DFT results

## Cr$_5$B$_3$ (space group I4/mcm)
DFT-r2SCAN results
formation enthalpy: -0.28 eV per atom
measured: formation enthalpy -0.3225 eV/atom (tetragonal, 298 K)

## RaMg2Sb2O8 (space group R-3)
DFT-r2SCAN results
compression modulus: 51 GPa